Simulation summary

| formula | symmetry | theory | result |
|---|---|---|---|
| La₂MnPd₉ intermetallic | P4/mmm | r2SCAN | mean net atomic charge of La from Bader analysis 1.47 e; mean net atomic charge of Mn from Bader analysis 0.95 e; mean net atomic charge of Pd from Bader analysis -0.43 e |
| yttrium silver indium sulfide Y₃Ag₄InS₈ | R-3m | r2SCAN+rVV10 | mean net atomic charge of Ag from Bader analysis 0.50 e; mean net atomic charge of Y from Bader analysis 2.02 e; mean net atomic charge of In from Bader analysis 1.40 e; mean net atomic charge of S from Bader analysis -1.19 e |
| C11H10ClCuN3O2 | P-1 | r2SCAN+rVV10 | mean net atomic charge of Cu from Bader analysis 1.12 e; mean net atomic charge of C from Bader analysis 0.41 e; mean net atomic charge of O from Bader analysis -1.22 e; mean net atomic charge of N from Bader analysis -1.34 e; mean net atomic charge of H from Bader analysis 0.15 e; mean net atomic charge of Cl from Bader analysis -0.74 e |
| Zr4Ni3As8 | P-4m2 | r2SCAN | mean net atomic charge of Zr from Bader analysis 1.69 e; mean net atomic charge of Ni from Bader analysis -0.16 e; mean net atomic charge of As from Bader analysis -0.78 e |
| potassium lead gallium fluoride KPbGaF₆ | P312 | r2SCAN | mean net atomic charge of K from Bader analysis 0.92 e; mean net atomic charge of Pb from Bader analysis 1.61 e; mean net atomic charge of Ga from Bader analysis 2.19 e; mean net atomic charge of F from Bader analysis -0.79 e |
| Ti₂NiIr intermetallic | Fm-3m | r2SCAN | mean net atomic charge of Ti from Bader analysis 1.46 e; mean net atomic charge of Ni from Bader analysis -0.73 e; mean net atomic charge of Ir from Bader analysis -2.20 e |
| Ca2GeN2 | Cmce | r2SCAN | mean net atomic charge of Ca from Bader analysis 1.46 e; mean net atomic charge of Ge from Bader analysis 0.65 e; mean net atomic charge of N from Bader analysis -1.78 e |
| zirconium iron nitride Zr₃FeN | Cmcm | r2SCAN | mean net atomic charge of Zr from Bader analysis 1.29 e; mean net atomic charge of Fe from Bader analysis -1.94 e; mean net atomic charge of N from Bader analysis -1.91 e |
| francium cobalt chromium sulfide Fr₂CoCrS₄ | Fddd | r2SCAN+rVV10 | mean net atomic charge of Fr from Bader analysis 0.84 e; mean net atomic charge of Co from Bader analysis 0.79 e; mean net atomic charge of Cr from Bader analysis 1.29 e; mean net atomic charge of S from Bader analysis -0.94 e |
| KCrP₂SeS₆ | C2 | r2SCAN+rVV10 | mean net atomic charge of K from Bader analysis 0.87 e; mean net atomic charge of Cr from Bader analysis 1.42 e; mean net atomic charge of P from Bader analysis 1.45 e; mean net atomic charge of Se from Bader analysis -0.29 e; mean net atomic charge of S from Bader analysis -0.81 e |
| Au₁₂Zn₃In intermetallic | P4/mmm | r2SCAN | mean net atomic charge of Au from Bader analysis -0.25 e; mean net atomic charge of Zn from Bader analysis 0.70 e; mean net atomic charge of In from Bader analysis 0.91 e |
| Sm₅Rh₄ intermetallic | Pnma | r2SCAN | mean net atomic charge of Sm from Bader analysis 1.34 e; mean net atomic charge of Rh from Bader analysis -1.67 e |